First-principles data

[r²SCAN] orthorhombic GaCuSeS (space group I212121, no. 24): Cu 3d electron count per atom (filled states) = 9.8, occupied Cu 3d band centre relative to the VBM = -1.84 eV, Ga 4s electron count per atom (filled states) = 1.0, occupied Ga 4s band centre relative to the VBM = -8.23 eV, Ga 4p electron count per atom (filled states) = 1.7, Se 4p electron count per atom (filled states) = 4.6
[r²SCAN] tetragonal V2EuCeO8 (space group I-4m2, no. 119): Eu 4f electron count per atom (filled states) = 6.5, barycentre of the filled part of the Eu 4f band referenced to the Fermi energy = -0.81 eV, V 3d electron count per atom (filled states) = 2.9, barycentre of the filled part of the V 3d band referenced to the Fermi energy = -5.27 eV, O 2p electron count per atom (filled states) = 4.7, barycentre of the filled part of the O 2p band referenced to the Fermi energy = -4.24 eV
[r2SCAN+rVV10] monoclinic C4H12Cu2F4N2O4 (space group C2/c, no. 15): N 2p electron count per atom (filled states) = 3.2, occupied N 2p band centre relative to the VBM = -4.62 eV, H 1s electron count per atom (filled states) = 0.4, occupied H 1s band centre relative to the VBM = -7.43 eV, Cu 3d electron count per atom (filled states) = 9.2, occupied Cu 3d band centre relative to the VBM = -2.16 eV
[r2SCAN+U] Fr2PuI6 (space group Fm-3m): Pu 6d electron count per atom (filled states) = 2.5, Pu 5f electron count per atom (filled states) = 5.0, occupied Pu 5f band centre relative to the VBM = -1.90 eV, I 5p electron count per atom (filled states) = 5.3, occupied I 5p band centre relative to the VBM = -1.15 eV
[r²SCAN] monoclinic Au2PtIrLa4 (space group P2/m, no. 10): Pt 5d electron count per atom (filled states) = 8.9, barycentre of the filled part of the Pt 5d band referenced to the Fermi energy = -3.67 eV, Au 5d electron count per atom (filled states) = 9.6, barycentre of the filled part of the Au 5d band referenced to the Fermi energy = -5.06 eV
[r2SCAN+rVV10] triclinic C16H11ClO2 (space group P-1, no. 2): C 2p electron count per atom (filled states) = 2.7, occupied C 2p band centre relative to the VBM = -4.88 eV, H 1s electron count per atom (filled states) = 0.7, occupied H 1s band centre relative to the VBM = -5.69 eV, O 2p electron count per atom (filled states) = 4.5, occupied O 2p band centre relative to the VBM = -4.39 eV
[r2SCAN+rVV10] monoclinic SnZnSbP (space group Cc, no. 9): Zn 3d electron count per atom (filled states) = 10, occupied Zn 3d band centre relative to the VBM = -7.30 eV, Sn 5s electron count per atom (filled states) = 1.3, occupied Sn 5s band centre relative to the VBM = -8.34 eV, Sn 5p electron count per atom (filled states) = 2.3, Sb 5s electron count per atom (filled states) = 1.7
[r²SCAN] trigonal SnAlPd4Ba2 (space group P-3m1, no. 164): Sn 5s electron count per atom (filled states) = 1.5, barycentre of the filled part of the Sn 5s band referenced to the Fermi energy = -7.84 eV, Sn 5p electron count per atom (filled states) = 3.1, barycentre of the filled part of the Sn 5p band referenced to the Fermi energy = -2.84 eV
[r²SCAN] Sc3Cu4Sn2Si2 (space group Immm): Sc 3d electron count per atom (filled states) = 2.0, barycentre of the filled part of the Sc 3d band referenced to the Fermi energy = -2.10 eV, Cu 3d electron count per atom (filled states) = 9.7, barycentre of the filled part of the Cu 3d band referenced to the Fermi energy = -3.64 eV, Sn 5s electron count per atom (filled states) = 1.4, barycentre of the filled part of the Sn 5s band referenced to the Fermi energy = -8.04 eV
[r2SCAN+rVV10] trigonal Bi2Ge2Te5: Bi 6s electron count per atom (filled states) = 2.0, occupied Bi 6s band centre relative to the VBM = -10.99 eV, Bi 6p electron count per atom (filled states) = 2.6, Ge 4s electron count per atom (filled states) = 1.9, occupied Ge 4s band centre relative to the VBM = -7.25 eV, Ge 4p electron count per atom (filled states) = 2.1
[r²SCAN] tetragonal Rh2MgP2 (space group I4/mmm, no. 139): Rh 4d electron count per atom (filled states) = 8.4, barycentre of the filled part of the Rh 4d band referenced to the Fermi energy = -3.66 eV, P 3p electron count per atom (filled states) = 3.6, barycentre of the filled part of the P 3p band referenced to the Fermi energy = -5.80 eV
[r²SCAN] cubic InBi3Ba4O12 (space group Im-3m, no. 229): Ba 5p electron count per atom (filled states) = 5.9, barycentre of the filled part of the Ba 5p band referenced to the Fermi energy = -12.65 eV, Bi 6s electron count per atom (filled states) = 1.2, barycentre of the filled part of the Bi 6s band referenced to the Fermi energy = -9.50 eV, Bi 6p electron count per atom (filled states) = 1.1, barycentre of the filled part of the Bi 6p band referenced to the Fermi energy = -5.55 eV